Computed values

- gaseous LaCp, name: (cyclopentadienyl)lanthanum: binary-encounter-Bethe (BEB) theory on G0W0 levels//ωB97X-D3(BJ) (remark: not checked against measurements; a ground state's spin is unsure; spin-contaminated) electron-impact ionization rate coefficient (Maxwellian electrons, kT = 2 eV) 8.3e-15 m³/s, electron-impact ionization rate coefficient (Maxwellian electrons, kT = 3 eV) 2.7e-14 m³/s, electron-impact ionization rate coefficient (Maxwellian electrons, kT = 5 eV) 8.1e-14 m³/s, electron-impact ionization rate coefficient (Maxwellian electrons, kT = 10 eV) 2.4e-13 m³/s
- gaseous Si(NH3), name: amminesilicon: binary-encounter-Bethe (BEB) theory on G0W0 levels//ωB97X-D3(BJ) (remark: not checked against measurements) electron-impact ionization rate coefficient (Maxwellian electrons, kT = 2 eV) 2.2e-15 m³/s, electron-impact ionization rate coefficient (Maxwellian electrons, kT = 3 eV) 9.1e-15 m³/s, electron-impact ionization rate coefficient (Maxwellian electrons, kT = 5 eV) 3.2e-14 m³/s, electron-impact ionization rate coefficient (Maxwellian electrons, kT = 10 eV) 9.9e-14 m³/s
- gaseous Rh(OAc)3, name: tris(acetato)rhodium: binary-encounter-Bethe (BEB) theory on G0W0 levels//ωB97X-D3(BJ) (remark: not checked against measurements) electron-impact ionization rate coefficient (Maxwellian electrons, kT = 2 eV) 5.2e-16 m³/s, electron-impact ionization rate coefficient (Maxwellian electrons, kT = 3 eV) 4.6e-15 m³/s, electron-impact ionization rate coefficient (Maxwellian electrons, kT = 5 eV) 3.2e-14 m³/s, electron-impact ionization rate coefficient (Maxwellian electrons, kT = 10 eV) 1.8e-13 m³/s
- gaseous CF3C≡CF, name: tetrafluoropropyne: binary-encounter-Bethe (BEB) theory on G0W0 levels//ωB97X-D3(BJ) (remark: not checked against measurements) electron-impact ionization rate coefficient (Maxwellian electrons, kT = 2 eV) 5.6e-17 m³/s, electron-impact ionization rate coefficient (Maxwellian electrons, kT = 3 eV) 6.5e-16 m³/s, electron-impact ionization rate coefficient (Maxwellian electrons, kT = 5 eV) 5.9e-15 m³/s, electron-impact ionization rate coefficient (Maxwellian electrons, kT = 10 eV) 4.2e-14 m³/s
- gaseous IrCp(CO)(py), name: carbonyl(cyclopentadienyl)(pyridine)iridium: binary-encounter-Bethe (BEB) theory on G0W0 levels//ωB97X-D3(BJ) (remark: not checked against measurements) electron-impact ionization rate coefficient (Maxwellian electrons, kT = 2 eV) 3.5e-15 m³/s, electron-impact ionization rate coefficient (Maxwellian electrons, kT = 3 eV) 1.7e-14 m³/s, electron-impact ionization rate coefficient (Maxwellian electrons, kT = 5 eV) 7.4e-14 m³/s, electron-impact ionization rate coefficient (Maxwellian electrons, kT = 10 eV) 3.1e-13 m³/s
- gaseous TeMeCl, name: chloro(methyl)tellurium: binary-encounter-Bethe (BEB) theory on G0W0 levels//ωB97X-D3(BJ) (remark: not checked against measurements) electron-impact ionization rate coefficient (Maxwellian electrons, kT = 2 eV) 7.2e-16 m³/s, electron-impact ionization rate coefficient (Maxwellian electrons, kT = 3 eV) 4.5e-15 m³/s, electron-impact ionization rate coefficient (Maxwellian electrons, kT = 5 eV) 2.4e-14 m³/s, electron-impact ionization rate coefficient (Maxwellian electrons, kT = 10 eV) 1e-13 m³/s
- gaseous WS3, name: tungsten trisulfide: binary-encounter-Bethe (BEB) theory on G0W0 levels//ωB97X-D3(BJ) (remark: not checked against measurements) electron-impact ionization rate coefficient (Maxwellian electrons, kT = 2 eV) 8.7e-16 m³/s, electron-impact ionization rate coefficient (Maxwellian electrons, kT = 3 eV) 6.3e-15 m³/s, electron-impact ionization rate coefficient (Maxwellian electrons, kT = 5 eV) 3.5e-14 m³/s, electron-impact ionization rate coefficient (Maxwellian electrons, kT = 10 eV) 1.5e-13 m³/s
- gaseous GeEt3Cl, name: chlorotriethylgermane: binary-encounter-Bethe (BEB) theory on G0W0 levels//ωB97X-D3(BJ) (remark: not checked against measurements) electron-impact ionization rate coefficient (Maxwellian electrons, kT = 2 eV) 5.2e-16 m³/s, electron-impact ionization rate coefficient (Maxwellian electrons, kT = 3 eV) 4.7e-15 m³/s, electron-impact ionization rate coefficient (Maxwellian electrons, kT = 5 eV) 3.3e-14 m³/s, electron-impact ionization rate coefficient (Maxwellian electrons, kT = 10 eV) 1.8e-13 m³/s
- gaseous RuBr2(CO)2, name: dibromodicarbonylruthenium: binary-encounter-Bethe (BEB) theory on G0W0 levels//ωB97X-D3(BJ) (remark: not checked against measurements) electron-impact ionization rate coefficient (Maxwellian electrons, kT = 2 eV) 6.8e-16 m³/s, electron-impact ionization rate coefficient (Maxwellian electrons, kT = 3 eV) 5.1e-15 m³/s, electron-impact ionization rate coefficient (Maxwellian electrons, kT = 5 eV) 3.1e-14 m³/s, electron-impact ionization rate coefficient (Maxwellian electrons, kT = 10 eV) 1.5e-13 m³/s
- gaseous AlCl2(OMe), name: dichloro(methoxo)aluminium: binary-encounter-Bethe (BEB) theory on Hartree-Fock orbitals with an ωB97M-V threshold (remark: not checked against measurements) electron-impact ionization rate coefficient (Maxwellian electrons, kT = 2 eV) 1.5e-16 m³/s, electron-impact ionization rate coefficient (Maxwellian electrons, kT = 3 eV) 1.7e-15 m³/s, electron-impact ionization rate coefficient (Maxwellian electrons, kT = 5 eV) 1.3e-14 m³/s
- gaseous P(OH)3, name: trihydroxyphosphine: binary-encounter-Bethe (BEB) theory on G0W0 levels//ωB97X-D3(BJ) (remark: not checked against measurements) electron-impact ionization rate coefficient (Maxwellian electrons, kT = 2 eV) 1.5e-16 m³/s, electron-impact ionization rate coefficient (Maxwellian electrons, kT = 3 eV) 1.3e-15 m³/s, electron-impact ionization rate coefficient (Maxwellian electrons, kT = 5 eV) 9.5e-15 m³/s, electron-impact ionization rate coefficient (Maxwellian electrons, kT = 10 eV) 5.4e-14 m³/s
- gaseous TiEtCl2, name: dichloro(ethyl)titanium: binary-encounter-Bethe (BEB) theory on Hartree-Fock orbitals with an ωB97M-V threshold (remark: not checked against measurements) electron-impact ionization rate coefficient (Maxwellian electrons, kT = 2 eV) 3.4e-16 m³/s
- gaseous Sb(SiH3)3, name: tris(silyl)antimony: binary-encounter-Bethe (BEB) theory on G0W0 levels//ωB97X-D3(BJ) (remark: not checked against measurements) electron-impact ionization rate coefficient (Maxwellian electrons, kT = 2 eV) 8.8e-16 m³/s, electron-impact ionization rate coefficient (Maxwellian electrons, kT = 3 eV) 6.4e-15 m³/s, electron-impact ionization rate coefficient (Maxwellian electrons, kT = 5 eV) 3.7e-14 m³/s, electron-impact ionization rate coefficient (Maxwellian electrons, kT = 10 eV) 1.7e-13 m³/s
- gaseous GeFI3, name: fluorotriiodogermane: binary-encounter-Bethe (BEB) theory on G0W0 levels//ωB97X-D3(BJ) (remark: not checked against measurements) electron-impact ionization rate coefficient (Maxwellian electrons, kT = 2 eV) 8.2e-16 m³/s, electron-impact ionization rate coefficient (Maxwellian electrons, kT = 3 eV) 6.3e-15 m³/s, electron-impact ionization rate coefficient (Maxwellian electrons, kT = 5 eV) 3.7e-14 m³/s, electron-impact ionization rate coefficient (Maxwellian electrons, kT = 10 eV) 1.7e-13 m³/s
- gaseous La(vinyl)3, name: trivinyllanthanum: binary-encounter-Bethe (BEB) theory on Hartree-Fock orbitals with an ωB97M-V threshold (remark: not checked against measurements) electron-impact ionization rate coefficient (Maxwellian electrons, kT = 2 eV) 9.8e-16 m³/s, electron-impact ionization rate coefficient (Maxwellian electrons, kT = 3 eV) 6.6e-15 m³/s, electron-impact ionization rate coefficient (Maxwellian electrons, kT = 5 eV) 3.6e-14 m³/s, electron-impact ionization rate coefficient (Maxwellian electrons, kT = 10 eV) 1.6e-13 m³/s
- gaseous AlMe3(CO), name: carbonyltrimethylaluminium: binary-encounter-Bethe (BEB) theory on G0W0 levels//ωB97X-D3(BJ) (remark: not checked against measurements) electron-impact ionization rate coefficient (Maxwellian electrons, kT = 2 eV) 4e-16 m³/s, electron-impact ionization rate coefficient (Maxwellian electrons, kT = 3 eV) 3.3e-15 m³/s, electron-impact ionization rate coefficient (Maxwellian electrons, kT = 5 eV) 2.2e-14 m³/s, electron-impact ionization rate coefficient (Maxwellian electrons, kT = 10 eV) 1.1e-13 m³/s
- gaseous Fe(CO)3(SMe2), name: tricarbonyl(dimethyl sulfide)iron: binary-encounter-Bethe (BEB) theory on G0W0 levels//ωB97X-D3(BJ) (remark: not checked against measurements; a ground state's spin is unsure) electron-impact ionization rate coefficient (Maxwellian electrons, kT = 2 eV) 1e-15 m³/s, electron-impact ionization rate coefficient (Maxwellian electrons, kT = 3 eV) 5.8e-15 m³/s, electron-impact ionization rate coefficient (Maxwellian electrons, kT = 5 eV) 3.1e-14 m³/s, electron-impact ionization rate coefficient (Maxwellian electrons, kT = 10 eV) 1.5e-13 m³/s
- gaseous ZrCl3(OtBu), name: (tert-butoxo)trichlorozirconium: binary-encounter-Bethe (BEB) theory on G0W0 levels//ωB97X-D3(BJ) (remark: not checked against measurements) electron-impact ionization rate coefficient (Maxwellian electrons, kT = 2 eV) 4.1e-16 m³/s, electron-impact ionization rate coefficient (Maxwellian electrons, kT = 3 eV) 4.3e-15 m³/s, electron-impact ionization rate coefficient (Maxwellian electrons, kT = 5 eV) 3.2e-14 m³/s, electron-impact ionization rate coefficient (Maxwellian electrons, kT = 10 eV) 1.8e-13 m³/s
- gaseous MoI3, name: molybdenum triiodide: binary-encounter-Bethe (BEB) theory on G0W0 levels//ωB97X-D3(BJ) (remark: not checked against measurements) electron-impact ionization rate coefficient (Maxwellian electrons, kT = 2 eV) 1.3e-15 m³/s, electron-impact ionization rate coefficient (Maxwellian electrons, kT = 3 eV) 8.9e-15 m³/s, electron-impact ionization rate coefficient (Maxwellian electrons, kT = 5 eV) 4.8e-14 m³/s, electron-impact ionization rate coefficient (Maxwellian electrons, kT = 10 eV) 2e-13 m³/s
- gaseous Co(EtCp)F, name: (ethylcyclopentadienyl)fluorocobalt: binary-encounter-Bethe (BEB) theory on Hartree-Fock orbitals with an ωB97M-V threshold (remark: not checked against measurements; its ionization threshold is unsure) electron-impact ionization rate coefficient (Maxwellian electrons, kT = 2 eV) 4.9e-16 m³/s, electron-impact ionization rate coefficient (Maxwellian electrons, kT = 3 eV) 3.5e-15 m³/s, electron-impact ionization rate coefficient (Maxwellian electrons, kT = 5 eV) 2.1e-14 m³/s, electron-impact ionization rate coefficient (Maxwellian electrons, kT = 10 eV) 1.1e-13 m³/s
- gaseous TaH2F, name: fluorodihydridotantalum: binary-encounter-Bethe (BEB) theory on G0W0 levels//ωB97X-D3(BJ) (remark: not checked against measurements) electron-impact ionization rate coefficient (Maxwellian electrons, kT = 2 eV) 4.8e-16 m³/s, electron-impact ionization rate coefficient (Maxwellian electrons, kT = 3 eV) 2.9e-15 m³/s, electron-impact ionization rate coefficient (Maxwellian electrons, kT = 5 eV) 1.5e-14 m³/s, electron-impact ionization rate coefficient (Maxwellian electrons, kT = 10 eV) 6.4e-14 m³/s
- gaseous GeCl2(OiPr), name: dichloro(isopropoxo)germanium: binary-encounter-Bethe (BEB) theory on G0W0 levels//ωB97X-D3(BJ) (remark: not checked against measurements) electron-impact ionization rate coefficient (Maxwellian electrons, kT = 2 eV) 3.7e-16 m³/s, electron-impact ionization rate coefficient (Maxwellian electrons, kT = 3 eV) 3.5e-15 m³/s, electron-impact ionization rate coefficient (Maxwellian electrons, kT = 5 eV) 2.5e-14 m³/s, electron-impact ionization rate coefficient (Maxwellian electrons, kT = 10 eV) 1.4e-13 m³/s
- gaseous GeCl3(OH), name: trichloro(hydroxy)germane: binary-encounter-Bethe (BEB) theory on G0W0 levels//ωB97X-D3(BJ) (remark: not checked against measurements) electron-impact ionization rate coefficient (Maxwellian electrons, kT = 2 eV) 1.8e-16 m³/s, electron-impact ionization rate coefficient (Maxwellian electrons, kT = 3 eV) 2e-15 m³/s, electron-impact ionization rate coefficient (Maxwellian electrons, kT = 5 eV) 1.6e-14 m³/s, electron-impact ionization rate coefficient (Maxwellian electrons, kT = 10 eV) 9.3e-14 m³/s
- gaseous CdI, name: cadmium monoiodide: binary-encounter-Bethe (BEB) theory on G0W0 levels//ωB97X-D3(BJ) (remark: not checked against measurements) electron-impact ionization rate coefficient (Maxwellian electrons, kT = 2 eV) 8.9e-16 m³/s, electron-impact ionization rate coefficient (Maxwellian electrons, kT = 3 eV) 5.4e-15 m³/s, electron-impact ionization rate coefficient (Maxwellian electrons, kT = 5 eV) 2.6e-14 m³/s, electron-impact ionization rate coefficient (Maxwellian electrons, kT = 10 eV) 1e-13 m³/s
- gaseous TaCl(OMe), name: chloro(methoxo)tantalum: binary-encounter-Bethe (BEB) theory on G0W0 levels//ωB97X-D3(BJ) (remark: not checked against measurements; a ground state's spin is unsure; spin-contaminated) electron-impact ionization rate coefficient (Maxwellian electrons, kT = 2 eV) 1.2e-15 m³/s, electron-impact ionization rate coefficient (Maxwellian electrons, kT = 3 eV) 6.3e-15 m³/s, electron-impact ionization rate coefficient (Maxwellian electrons, kT = 5 eV) 2.9e-14 m³/s, electron-impact ionization rate coefficient (Maxwellian electrons, kT = 10 eV) 1.2e-13 m³/s
- gaseous CrCp(CO)2(NO), name: dicarbonyl(cyclopentadienyl)(nitrosyl)chromium: binary-encounter-Bethe (BEB) theory on G0W0 levels//ωB97X-D3(BJ) (remark: not checked against measurements) electron-impact ionization rate coefficient (Maxwellian electrons, kT = 2 eV) 8.9e-16 m³/s, electron-impact ionization rate coefficient (Maxwellian electrons, kT = 3 eV) 5.7e-15 m³/s, electron-impact ionization rate coefficient (Maxwellian electrons, kT = 5 eV) 3.2e-14 m³/s, electron-impact ionization rate coefficient (Maxwellian electrons, kT = 10 eV) 1.6e-13 m³/s
- gaseous Ir(MeCp), name: (methylcyclopentadienyl)iridium: binary-encounter-Bethe (BEB) theory on G0W0 levels//ωB97X-D3(BJ) (remark: not checked against measurements) electron-impact ionization rate coefficient (Maxwellian electrons, kT = 2 eV) 2.6e-15 m³/s, electron-impact ionization rate coefficient (Maxwellian electrons, kT = 3 eV) 1.3e-14 m³/s, electron-impact ionization rate coefficient (Maxwellian electrons, kT = 5 eV) 5.4e-14 m³/s, electron-impact ionization rate coefficient (Maxwellian electrons, kT = 10 eV) 2.1e-13 m³/s
- gaseous RhBr(CO)3, name: bromotricarbonylrhodium: binary-encounter-Bethe (BEB) theory on G0W0 levels//ωB97X-D3(BJ) (remark: not checked against measurements) electron-impact ionization rate coefficient (Maxwellian electrons, kT = 2 eV) 7.1e-16 m³/s, electron-impact ionization rate coefficient (Maxwellian electrons, kT = 3 eV) 5e-15 m³/s, electron-impact ionization rate coefficient (Maxwellian electrons, kT = 5 eV) 2.8e-14 m³/s, electron-impact ionization rate coefficient (Maxwellian electrons, kT = 10 eV) 1.4e-13 m³/s
- gaseous C6H5Br, name: bromobenzene: binary-encounter-Bethe (BEB) theory on G0W0 levels//ωB97X-D3(BJ) (remark: not checked against measurements) electron-impact ionization rate coefficient (Maxwellian electrons, kT = 2 eV) 6e-16 m³/s, electron-impact ionization rate coefficient (Maxwellian electrons, kT = 3 eV) 4.5e-15 m³/s, electron-impact ionization rate coefficient (Maxwellian electrons, kT = 5 eV) 2.7e-14 m³/s, electron-impact ionization rate coefficient (Maxwellian electrons, kT = 10 eV) 1.3e-13 m³/s
- gaseous FeOF, name: fluorooxoiron: binary-encounter-Bethe (BEB) theory on Hartree-Fock orbitals with an ωB97M-V threshold (remark: not checked against measurements; its ionization threshold is unsure; a ground state's spin is unsure) electron-impact ionization rate coefficient (Maxwellian electrons, kT = 2 eV) 8.3e-17 m³/s, electron-impact ionization rate coefficient (Maxwellian electrons, kT = 3 eV) 7.7e-16 m³/s, electron-impact ionization rate coefficient (Maxwellian electrons, kT = 5 eV) 5.6e-15 m³/s, electron-impact ionization rate coefficient (Maxwellian electrons, kT = 10 eV) 3.2e-14 m³/s
- gaseous TiClBr2, name: dibromochlorotitanium: binary-encounter-Bethe (BEB) theory on G0W0 levels//ωB97X-D3(BJ) (remark: not checked against measurements) electron-impact ionization rate coefficient (Maxwellian electrons, kT = 2 eV) 3.8e-16 m³/s, electron-impact ionization rate coefficient (Maxwellian electrons, kT = 3 eV) 3.5e-15 m³/s, electron-impact ionization rate coefficient (Maxwellian electrons, kT = 5 eV) 2.3e-14 m³/s, electron-impact ionization rate coefficient (Maxwellian electrons, kT = 10 eV) 1.2e-13 m³/s
- gaseous Ru(NH2)3, name: triamidoruthenium: binary-encounter-Bethe (BEB) theory on G0W0 levels//ωB97X-D3(BJ) (remark: not checked against measurements) electron-impact ionization rate coefficient (Maxwellian electrons, kT = 2 eV) 1.1e-15 m³/s, electron-impact ionization rate coefficient (Maxwellian electrons, kT = 3 eV) 6.4e-15 m³/s, electron-impact ionization rate coefficient (Maxwellian electrons, kT = 5 eV) 3.2e-14 m³/s, electron-impact ionization rate coefficient (Maxwellian electrons, kT = 10 eV) 1.3e-13 m³/s